DFT results

Crystal, System, Functional, Remark, Shortest C–H bond [Å], Largest bonded C–H distance [Å], r(C-C) [Å], C–Zn bond length [Å], C–Ru bond length to the surface [Å], Δz above the uppermost heavy atom of the adsorbate-free surface [Å]
pristine RuAl (110) facet, "C atom (bonded to 2 H, C and Zn, and to Ru of the surface; one of 2 alike) of intact adsorbed ZnEt2, surface concentration Γ = 1.00 nm⁻²", r²SCAN+rVV10, "at best metastable, as a reacted form is lower", 1.10, 1.13, 1.53, 2.01, 2.46, 2.6